According to r²SCAN on HSE06 geometries, copper at an interstitial site neighboring a strontium atom occupying a hafnium lattice site (Cu_i–Sr_Hf) in monoclinic HfO2 in P21/c (charge +2, spin 1/2, about C1 symmetry, nucleus: O with 2 Hf at 2.04 to 2.08 Å, 1 O at 2.09 Å and 1 Sr at 2.37 Å, with the most spin) has a ¹⁷O NQCC of -8.70 MHz and a net unpaired spin inside the atomic Voronoi polyhedron of 0.539 electrons.
According to r²SCAN on HSE06 geometries, an oxygen self-interstitial neighboring a hafnium atom occupying a zirconium lattice site (O_i–Hf_Zr) in monoclinic ZrO2 in P21/c (charge -1, spin 1/2, about C1 symmetry, nucleus: O with 1 O at 2.04 Å, 1 Hf at 2.08 Å and 2 Zr at 2.15 to 2.21 Å, 2.04 Å from the atom with the most spin) (remark: this charge is never the stable one) has a ¹⁷O NQCC of -4.01 MHz and a net unpaired spin inside the atomic Voronoi polyhedron of 0.380 electrons.